Calculated properties

crystal, space group, case, theory, remark, result
"hydroxylated bixbyite In2O3(111), with 3.4 bridging OH per nm²", -, "band of the antisymmetric Hf-Cl stretch of Cl bonded to Hf (mixed with the skeletal bend at In bonded to six O; the higher in wavenumber of 2 such; one mode per cell) at the reacting site after the step O-H* + HfCl4 → O-HfCl3* + HCl, 1.8 nm² cell", rev-vdW-DF2, the product may have lower forms, average length of the stretching bonds 2.359 Å
transformation of H₂O₂ plus SiH₂(OH)(SiH₂PH₂) into H₂O plus SiH₂(OH)(OSiH₂PH₂) under aqueous conditions, -, "1 M in pure H2O, no dissociation, no explicit solvent waters", LC-ωPBE-D3(BJ)/SMD//B3LYP-D4, checked against only a few measurements, Gibbs free energy change for the reaction at 25 °C -524.0 kJ mol⁻¹
Br-terminated Si(100)-(2×1) (one Br per dimer atom), -, "one impact of a neutral 35 eV Ar atom, incident along the normal, aimed at a point 0.1 Å from the highest Si atom, on a line that passes 0.77 Å from Br 2.1 Å above the top and 0.10 Å from Si at the top, slab at 0 K, depths below the host's highest atom, negative above it", r2SCAN molecular dynamics, "one trajectory, not a mean", projectile kinetic energy at 32.4 fs 12.43 eV; projectile kinetic energy at 41 fs 8.85 eV; projectile kinetic energy at 69.5 fs 4.74 eV; projectile kinetic energy at 82.8 fs 4.78 eV; projectile kinetic energy at 95.6 fs 4.79 eV; projectile kinetic energy at 122.6 fs 4.81 eV
gaseous CrOBr2, -, name: dibromooxochromium, ωB97M-V without VV10//ωB97X-D3(BJ), not checked against measurements, static isotropic electronic polarizability α_iso 11.9 Å3
amorphous InGaZnO4 (cooled at 3 K/ps), -, "O atom (bonded to 1 In, 2 Ga and 1 Zn at 1.83 to 2.28 Å), defect-free, quenched sample 5", LAK on r2SCAN geometries, such values missed their lab check; a learned potential made the glass, NQCC C_Q for ¹⁷O -3.67 MHz
an isolated pair of neutral Sc and Se atoms, -, "lowest electronic state found, head-on collision, by centre-of-mass energy", scalar-relativistic Hartree-Fock, not checked against measurements, distance of closest approach r0 at E = 1 eV 1.873 Å; distance of closest approach r0 at E = 3 eV 1.790 Å; distance of closest approach r0 at E = 10 eV 1.602 Å; distance of closest approach r0 at E = 30 eV 1.350 Å; distance of closest approach r0 at E = 100 eV 1.047 Å; distance of closest approach r0 at E = 300 eV 0.786 Å
gas-phase reaction HfI4 + SiH3OH → Hf(OSiH3)I3 + HI, -, "second reactant: a molecular model of a lone silanol, in its smallest model; surface modeled: silica", ωB97X-D3(BJ), -, "Δ‡S at 298 K and 1 bar (singlet PES, referenced to separated reactants) -157.1 J/(mol K); ΔE_ZPE (singlet TS minus separated reactants) -11.2 kJ mol⁻¹"
hydroxylated α-cristobalite SiO₂(101) with 4.9 single silanols per nm², -, "reaction O-ZrCl3* + H2O + H2O → O-ZrCl2(OH)* + HCl + H2O (co-reactant's ligand exchange; following O-H* + ZrCl4 → O-ZrCl3* + HCl; the grafted Zr is bonded to one O and one OH of the surface), 1.63 nm² surface cell", transition-state theory on ωB97M-V//r2SCAN+rVV10, r2SCAN+rVV10 missed its lab check on barriers; the products lie above the transition state, common logarithm of the rate constant in s⁻¹ for the adsorbed reactant to cross the barrier at 100 °C -3.3; common logarithm of the rate constant in s⁻¹ for the adsorbed reactant to cross the barrier at 200 °C 0.3; common logarithm of the rate constant in s⁻¹ for the adsorbed reactant to cross the barrier at 300 °C 2.7; common logarithm of the rate constant in s⁻¹ for the adsorbed reactant to cross the barrier at 400 °C 4.4
Bi9I2, P21/m, "r2SCAN structure, axes b < a < c", LAK, "without dispersion, so weakly bound layers or chains may lie too far apart", "ρ×λ figure of merit (constant mean free path, from the isotropic average of the conductivity tensor) 64.6 ×10⁻¹⁶ Ω m²"
orthorhombic ruthenium silicide (Ru₂Si), Pnma, "random distribution of ruthenium vacancies, 9% of Ru sites, equivalent to 6.2 per 100 total lattice sites", DFT (PBEsol), -, crystal density 9.32 g cm⁻³; volume change relative to the perfect crystal with the same number of lattice sites (uncertainty at least 0.5 percentage points) -2.4 %
"SiH₄(ads) → SiH₃(ads) + H(ads) on C54 TiSi₂(111) (Si termination, N(CH₃)₂ precoverage 3.7 nm⁻²)", -, surface cell area 1.36 nm², harmonic transition-state theory on rev-vdW-DF2, "this method missed its lab check on clean surfaces' barriers; the barrier may be far too high, as the top wasn't joined to the reactant; no saddle, as the path falls straight to the products", "lg(k_rev/s⁻¹) at 300 °C, site-normalised, unit coverages 5.8; log10 of the probability of reaction per impinging gas molecule at 300 °C, provided the layer does not block it -5.6"
aqueous Si(OH)₃-H + F⁻ reaction (Si–H scission), -, "3 additional explicit water molecules, 1 M etchant, associative mechanism", DLPNO-CCSD(T)/CBS//B3LYP-D4 plus ωB97M-V/SMD solvation, "this method missed its lab check; in ωB97M-V/SMD it lies below a neighboring minimum, so is no barrier from that side", "relative Gibbs energy of the third transition state (hydrogen transfer, 25 °C, separated reactants = 0) 54.8 kJ mol⁻¹"
"gas-phase dissociation Ru(C6H6)(C4H6) → Ru(C6H6) + 1,3-C4H6", -, ligand: butadiene, PBE0-D3(BJ)//ωB97X-D3(BJ), not checked against measurements, bond dissociation energy at 0 K 3.48 eV
chlorine-assisted abstraction N₂H₄* + Cl* → NH₂NH* + HCl* on Mo(110) precovered with 5.3 Cl per nm², -, surface cell area 1.12 nm², harmonic transition-state theory on optB88-vdW//rev-vdW-DF2, "the same calculation in rev-vdW-DF2 missed its lab check on clean surfaces' barriers; the layer rearranges into a higher form than its reference, and a lower one may exist", "log₁₀(k1/s⁻¹), forward step, per site with θ = 1 for each adsorbed reactant, T = 200 °C 1.1; log₁₀(k1/s⁻¹), forward step, per site with θ = 1 for each adsorbed reactant, T = 300 °C 3.3; log₁₀(k1/s⁻¹), forward step, per site with θ = 1 for each adsorbed reactant, T = 400 °C 4.9"
a free-standing (001) film of 6 cation layers cut from tetragonal (P42/nmc) ZrO2, -, "indexed on a 3.6 × 3.6 × 5.2 Å cell, with 3 H2O taken up on each face per 26 Å² cell", r2SCAN on r2SCAN+rVV10 geometries, "the same calculation in r2SCAN+rVV10 missed its lab check; the film left that phase as it relaxed, and what it became depends on the search", E_ads per H₂O on the clean slab (negative if exothermic) -1.047 eV
gaseous PO(OH)2, -, name: dihydroxooxophosphorus, ωB97M-V without VV10//ωB97X-D3(BJ), not checked against measurements, static isotropic electronic polarizability α_iso 5.54 Å3
wurtzite Al₀.₆₇Sc₀.₃₃N with 8.33% Ca on the cation sublattice and 8.33% O on the anion sublattice, -, "unstressed, disorder represented by a single Al₂₈Sc₁₆Ca₄N₄₄O₄ quasirandom cell", r2SCAN+rVV10, -, "Q_Bader(Al), mean 2.49 e; Q_Bader(Sc), mean 1.89 e; Q_Bader(Ca), mean 1.46 e; Q_Bader(N), mean -2.26 e; Q_Bader(O), mean -1.55 e"
the gas-phase dissociation SnMe2(NH2)2 → SnMe2(NH2) + NH2, -, -, ωB97M-V//ωB97X-D3(BJ), not checked against measurements, bond dissociation energy at 0 K 3.22 eV
aluminum arsenide (AlAs), -, molybdenum in an interstitial position, hybrid DFT (HSE06), a lower state may be missing; this method missed its lab check on levels, emission linewidth at 300 K for electron capture by the +1 charge state 0.25 eV
Sc vacancy on the Al/Sc-terminated (100) surface of L1_2 Al₃Sc, -, "unreconstructed, termination with the lowest surface energy", DFT (r2SCAN), not checked against measurements; uses lower magnetic states in which it wasn't relaxed, "effective formation energy E_f,eff at T = 300 °C, referenced to the stoichiometric bulk 0.56 eV"
Ti at the (21-31) twin boundary in hcp Ru, -, "substituting for Ru, 3.21 solute atoms per nm²", PBEsol + Landauer transport, the same calculation in r2SCAN missed its lab check on pure metals' clean boundaries; may not be converged, solute-induced increase in specific grain boundary resistance 0.104 fΩ m²; RA 0.871 fΩ m²; mean electron reflection probability 56.8 %; conductance per area from the Landauer formula 0.6519 ×10¹⁵ S/m²
the gas-phase dissociation C3H6 → CH3CHCH + H, -, parent molecule: propene, B2GP-PLYP-D3(BJ)//ωB97X-D3(BJ), not checked against measurements, bond dissociation energy at 0 K 4.68 eV
adsorbed Si₃H₈ on the Ni-terminated (100) surface of δ-Ni₂Si (axis convention b < a < c), -, -, detailed balance with unit sticking on optB88-vdW//rev-vdW-DF2, the same calculation in rev-vdW-DF2 missed its lab check on binding energies; an adsorbate has partly split, base-10 logarithm of the desorption rate constant in s⁻¹ at 200 °C -15.2; base-10 logarithm of the desorption rate constant in s⁻¹ at 300 °C -9.2; base-10 logarithm of the desorption rate constant in s⁻¹ at 400 °C -5.1
Hf₀.₅Zr₀.₅O₂ in the antipolar Pbca structure with a cation-site Ce doping level of 6.25%, -, "coherent with the (001) plane of the polar phase at -2% biaxial strain, in its own most stable orientation, one SQS supercell (Hf₁₅Zr₁₅Ce₂O₆₄)", r2SCAN+rVV10, -, V per cation 33.76 Å3; mean in-plane stress (tensile positive) 0.1 GPa